MgCd3Ge2 (Pn-3m) / PBEsol / average volume per atom 22.2 Å3/atom
TeSe₂ (R-3m, rhombohedral), free-standing 2D crystal, 2 layers / HSE06+D3 / calculated band gap 0.73 eV
TaNb₁₄Ir (Cmmm, orthorhombic), neutral Nb vacancy (V_Nb) (site 3 of 6), 32-atom cell, from the pure elements / r²SCAN / energy of formation 3.29 eV
CdI2-type silicon(IV) sulfide (P-3m1, trigonal), In on the Si site (In_Si), 1 in 9 / TASK / calculated largest energy gap near the Fermi level 2.056 eV / calculated ε(lowest unoccupied) − ε(highest occupied) 0.000 eV
Hf3Si (Pm-3m), (111) surface, 4.9 Å film / GAM (remark: doubtful: it includes the strain energy of another functional's geometry) / γ_surf 2.12 J m-2
RhPd8 (I4/mmm), neutral Rh-on-Pd antisite (next to 10 Pd and 2 Rh), 27-atom cell / r²SCAN / near-Fermi-level density of states (DOS, window half-width ≈ 0.4 eV) 1.741 states/eV per atom
Pb₂CdS₃ (P-3m1, trigonal), Te on the S site (Te_S) (next to 3 Cd and 3 Pb), 1 in 27 / r2SCAN+rVV10 / energy of substitution 0.90 eV
HfMo₂CrN₄ (Pm, monoclinic), neutral Cr-on-Hf antisite (Cr_Hf) (site 2 of 2), 32-atom cell / r²SCAN / mean outward displacement of first-shell atoms from the defect site -0.069 Å / largest atomic shift in the host crystal 0.087 Å
tantalum triselenide (P2₁/m, monoclinic) / LDA / near-Fermi-level density of states (DOS, window half-width ≈ 0.4 eV) 0.205 states/eV per atom
Nb₂Cu, (101)-oriented slab, about 8 Å thick, with Ni for the outermost Cu / PBEsol / work function 4.30 eV
Ru₅CuAl₆ (C2/m, monoclinic) / r²SCAN / near-Fermi-level density of states (DOS, window half-width ≈ 0.4 eV) 0.492 states/eV per atom
HfTiGe₂O₈ (Pmmm, orthorhombic), S on the O site (S_O) (next to 1 Ge and 2 Ti), 6.25% S / HSE06 / calculated largest energy gap near the Fermi level 2.027 eV / calculated ε(lowest unoccupied) − ε(highest occupied) 2.027 eV